We ran r2SCAN on L12 Pt3Cu (Pm-3m) and found that its bulk modulus B0 is 246 GPa.
When Y7Bi3Te6 (P-31m) is calculated with r2SCAN+rVV10, the bulk modulus B0 is 43 GPa.
When CaBi2O4 (C2/c) is calculated with r2SCAN, the bulk modulus B0 is 31 GPa.
When Ba3 Ge1 K1 Se3 (I-43m) is calculated with r2SCAN, the bulk modulus B0 is 28 GPa.
When Ba1 C1 Ir2 (P4/mmm) is calculated with r2SCAN, the bulk modulus B0 is 127 GPa.
When As3 Te1 Th3 (R3c) is calculated with r2SCAN, the bulk modulus B0 is 90 GPa.
We ran r2SCAN+rVV10 on SrZnAs2 (P21/m) and found that its bulk modulus B0 is 52 GPa.
We ran r2SCAN on Cu2 Nb1 Ni5 Te2 (I4/mmm) and found that its bulk modulus B0 is 129 GPa.